formula; symmetry; method; result
GdCrBr6; C2; hybrid DFT (HSE06); theoretical smallest valence-to-conduction band separation at the same k-point 3.26 eV
SrCaTc2O8; I-4; DFT (r2SCAN); "effective density of states in the valence band at 300 K 7.7e+20 cm⁻³; separation of the two highest valence bands in the VBM spin channel 2.76 eV; depth of the opposite-spin valence-band top below the VBM 0.15 eV"